First-principles data

compound; symmetry; system; method; result
GaAlB3N5; R3m; -; DFT-PBEsol; directionally averaged hole effective mass (harmonic mean) 0.974 m_e
NbVO4; Cmmm; +1.5% uniaxial strain along [001]; DFT-r2SCAN; total magnetic moment per atom 0.33 μB per atom